[r²SCAN+rVV10] SiH4 on clean Pd(111), coverage 0.95 per nm², reacted: split into SiH (on Pd) and 3 × H (on Pd), 3 Si-H bonds opened: net Bader charge of the original adsorbate species = 0.98 e, Δφ upon adsorption = -0.25 eV